Simulation summary

PBEsol gives triclinic V₂CuO₆ (space group No. 2) a net magnetization of 0.11 μB per atom.
r2SCAN+SOC gives HfFe5 (space group F-43m) (at 5 GPa) a net magnetization of 1.94 μB per atom.
PBE0 predicts that orthorhombic MnCdSe₂ (space group No. 25) (remark: not the ground state) has a net magnetization of 1.25 μB per atom.
rMS-RPBEl gives Fe2Ga2S5 (space group P-3m1) (remark: not the ground state) a net magnetization of 0.89 μB per atom.